GaN, complex of zinc substituting for gallium and manganese substituting for gallium (ZnGa–MnGa), charge 0, spin 3/2, about Cs symmetry, nucleus: Ga with 4 N at 1.94 to 1.95 Å, 3.22 Å from the atom with the most spin, mean of 2 alike by DFT-HSE06 (remark: the isotropic part lacks core polarization) => principal ⁶⁹Ga hyperfine value (smallest in size) 16.5 MHz, principal ⁶⁹Ga hyperfine value (middle in size) 17.6 MHz, principal ⁶⁹Ga hyperfine value (largest in size) 21.8 MHz